Calculated properties

Formula; Symmetry; Method; Onset of strong absorption (10 per μm) [eV]; Reflectance at 589 nm [%]; Refractive index at 589 nm; Extinction coefficient at 589 nm; Refractive index at 193 nm; Extinction coefficient at 193 nm
Na2HF; P4/mmm; r2SCAN; 5.837; 3.945; 1.496; 0.000; 2.089; 0.479